{"formula": "RbTlIn2Br4", "sg": "P2/m", "xc": "r2SCAN+rVV10", "energy offset between the first and second valence bands [eV]": 0.56}
{"formula": "BiSF", "sg": "No. 186", "xc": "r²SCAN", "volume per atom [Å3/atom]": 22}
{"formula": "PrFeGe2O7", "sg": "No. 14", "xc": "r2SCAN+U shifted to the HSE06 gap", "refractive index n (λ → ∞)": 1.90, "optical dielectric constant": 3.61, "RI at 589 nm": 1.94, "Δn(λ → ∞)": 0.092, "Δn at 589 nm": 0.104, "Abbe number": 30}
{"formula": "TlCr2Cl6", "sg": "No. 11", "xc": "r2SCAN+U+rVV10", "volume per atom [Å3/atom]": 27}
{"formula": "KFeHBP2O9", "sg": "No. 2", "xc": "r2SCAN+U shifted to the HSE06 gap", "index of refraction at 589 nm for light polarized 42° from the c-axis": 1.66, "n (λ = 589 nm, E at 45° to b)": 1.69, "principal refractive index at 589 nm (12° from a)": 1.71}
{"formula": "Ba3Sn2Sb2", "sg": "No. 12", "xc": "r2SCAN+rVV10", "elastic modulus c44 [GPa]": 36.0, "elastic modulus c55 [GPa]": 19.9, "elastic modulus c66 [GPa]": 9.4, "elastic modulus c15 [GPa]": 15.1, "elastic modulus c25 [GPa]": -3.4, "elastic modulus c35 [GPa]": 1.1}
{"formula": "NaPbVO4", "sg": "No. 11", "xc": "r2SCAN+rVV10", "theoretical smallest same-k valence-to-conduction gap with SOC [eV]": 3.76}
{"formula": "Ba2Pd6SbAs", "sg": "No. 166", "xc": "r²SCAN", "remark": "metallic, and in good metals electrons carry most of the heat", "ratio of bulk modulus to shear modulus": 3.80, "speed of longitudinal sound waves [km s⁻¹]": 3.79, "transverse sound velocity [km s⁻¹]": 1.67, "mean sound velocity v_m [km s⁻¹]": 1.89, "characteristic Debye temperature Θ [K]": 198, "minimum phonon thermal conductivity [W/(m K)]": 0.49}
{"formula": "La2CoRuSi2", "sg": "No. 115", "xc": "r²SCAN", "average Bader charge of La [e]": 1.21, "average Bader charge of Co [e]": -0.45, "average Bader charge of Ru [e]": -1.19, "average Bader charge of Si [e]": -0.39}
{"formula": "ordered GeSe0.2S0.8", "sg": "No. 12", "xc": "r²SCAN", "band center ε_3p − E_F of occupied S states [eV]": -4.37}
{"formula": "Co3NiPt4", "sg": "No. 139", "xc": "r²SCAN", "first-neighbor distance r(Co–Pt) [Å]": 2.63, "first-neighbor distance r(Ni–Pt) [Å]": 2.64}
{"formula": "Zr6RuBi2", "sg": "P-62m", "xc": "r²SCAN", "bulk modulus K [GPa]": 113}